{"compound": "Ba3SnN", "space_group": "Pm-3m", "system": "In substituting for Sn, 1 in 8", "method": "optB86b-vdW", "density of states within about 0.4 eV of the Fermi level [states/eV per atom]": 1.154}
{"compound": "Se5TaTeZr2", "space_group": "P1", "system": "neutral Ta interstitial (Ta_{i}), supercell of 36 atoms", "method": "rVV10", "density of states within about 0.4 eV of the Fermi level [states/eV per atom]": 0.458}
{"compound": "CrNb3", "space_group": "Fm-3m", "system": "neutral Cr vacancy (V_{Cr}), supercell of 32 atoms", "method": "TM", "density of states within about 0.4 eV of the Fermi level [states/eV per atom]": 1.239}
{"compound": "GeS", "space_group": "Amm2", "system": "neutral Ge vacancy (V_{Ge}) (4-fold site), supercell of 24 atoms", "method": "HSE", "density of states within about 0.4 eV of the Fermi level [states/eV per atom]": 0.186}
{"compound": "Heusler AlCo2Nb", "system": "Cd on the Co site (Cd_{Co}), doped with 12.5% cadmium", "method": "GGA-PBEsol", "density of states within about 0.4 eV of the Fermi level [states/eV per atom]": 0.598, "spin polarisation near the Fermi level [%]": -12.79, "net spin moment of the cell [μB]": 6.04, "largest spin moment on one atom [μB]": 1.028}
{"compound": "GePt2Y", "space_group": "P6_3/mmc", "system": "Ni on the Pt site (Ni_{Pt}), 1 of 16 replaced", "method": "r²SCAN+rVV10", "density of states within about 0.4 eV of the Fermi level [states/eV per atom]": 0.373}
{"compound": "Ti3PtC2", "space_group": "P63/mmc", "method": "TM", "density of states within about 0.4 eV of the Fermi level [states/eV per atom]": 0.544}
{"compound": "C8Ga3Hf12Si", "space_group": "C2/m", "system": "middle pair", "method": "GGA-PBEsol", "density of states within about 0.4 eV of the Fermi level [states/eV per atom]": 0.244, "interaction energy of the pair (negative for attraction) [eV]": -0.197}